First-principles data

Cd2SeTe in R3m, -2.4% biaxial strain in the (0001) plane / PBE / cell volume per atom 32.0 A^3/atom
Ta3Ge4Si2 in C2 / rev-vdW-DF2 / cell volume per atom 15.9 A^3/atom
Ta3SeI7 in P63mc / PET-MAD-S 1.6+D3(BJ) (machine-learned potential) / cell volume per atom 30.8 A^3/atom
MgZnO2 in I-42d, -0.5% biaxial strain in the (100) plane / PBEsol / cell volume per atom 11.8 A^3/atom